Computed values

HSE06 predicts that Ti3Ru4Cu [R-3m] (on the lattice of Ti3Ru4Al) has a calculated bandgap energy of 0.0 eV. TM predicts that NaK2F3 [I4/mmm] has a ΔE_f of -2.7 eV per atom. B3LYP gives Sr₂LaTaO₆ [R3̄, no. 148] a calculated direct gap E_g,dir of 5.771 eV, a Voigt–Reuss–Hill shear modulus of 53.38 GPa, a VRH Young's modulus of 140.0 GPa, an elastic modulus C11 of 223.6 GPa, an elastic modulus C12 of 101.2 GPa and an elastic modulus C13 of 70.62 GPa. GGA-PBEsol predicts that Pb₂Sn₂MgTe₅ [R3m, no. 160] has a Debye temperature derived from elastic moduli of 199.6 K. r²SCAN gives TaRhNiCu [I4̄m2, no. 119] a density of states within about 0.2 eV of the Fermi energy of 0.437 states/eV per atom, an average Fermi velocity of 4.868 10⁵ m/s, a ħω_p (directional average) of 4.797 eV, an intraband plasma energy for polarisation parallel to the basal plane of 4.122 eV, an intraband plasma energy for polarisation parallel to the c axis of 5.920 eV and a (ρλ)_avg over directions of 11.42 10⁻¹⁶ Ω m². HSE06 predicts that HfMoSi₂C₄ [P3m1, no. 156] has a density of states within about 0.2 eV of the Fermi energy of 0.196 states/eV per atom, a Voigt–Reuss–Hill shear modulus of 35.65 GPa, a VRH Young's modulus of 101.0 GPa, an elastic modulus C11 of 327.7 GPa, an elastic modulus C12 of 116.3 GPa and an elastic modulus C13 of 131.1 GPa. SevenNet-0 (machine-learned potential) predicts that LuIrSi3 [I4mm] has a lowest optical phonon frequency at Γ (imaginary shown as negative) of 60.21 cm-1. HSE06 predicts that FeCo₂NiB₂ [Fmm2, no. 42] has a density of states within about 0.4 eV of the Fermi energy of 0.253 states/eV per atom, a spin polarization near E_F of -11.78 % and a maximum atom-resolved spin moment of 3.255 μB.